Computed values

r2SCAN meta-GGA gives TmLu3Al8 in P3m1 a spin polarisation of the current, negative for the minority spin of 0.00 %, a lowest plasma frequency of any direction of 4.05 eV, a highest plasma frequency of any direction of 4.49 eV, a resistivity times mean free path of 15.1 10⁻¹⁶ Ω m², a resistivity times mean free path, along the best axis of 14.5 10⁻¹⁶ Ω m² and a resistivity times mean free path, along the worst axis of 15.4 10⁻¹⁶ Ω m².
r2SCAN meta-GGA predicts that Ba2LuSi2O2S4F3 in P4/mmm has a density of 3.78 g/cm³, an energy above competing phases of 173 meV/atom and a cohesive energy of 5.36 eV/atom.
r2SCAN meta-GGA predicts that SrMgB2O5 in P21 has a net magnetic moment of 0.00 μB/atom.
the study of doping limits (r²SCAN+rVV10, against HSE06's band edges) predicts that Ga2TiS4 in P3m1 has a n-type doping limit below the conduction-band bottom of -0.33 eV.
HSE06 hybrid DFT gives Bi3O2S3 in I4/mmm a calculated least direct gap of 0.87 eV.
r2SCAN meta-GGA gives Sc2Hf2ZrGe3 in Cmcm a volume of 19.2 Å³/atom.
r2SCAN meta-GGA gives LaY2Ni2CuSi5S in Pmmn a mean surface energy of the equilibrium shape of 0.69 J/m², a share of the equilibrium shape on its main form of face of 64 %, a flatness of the equilibrium shape of 3.42, an elongation of the equilibrium shape of 1.04, a sphericity of the equilibrium shape of 0.71 and a formation energy of a 5 nm particle of -0.871 eV per atom.
r2SCAN meta-GGA predicts that WPt3 in P-6m2 has a density of 20.71 g/cm³, an energy above competing phases of 142 meV/atom, a cohesive energy of 6.40 eV/atom and a states at Fermi level of 0.77 per eV per atom.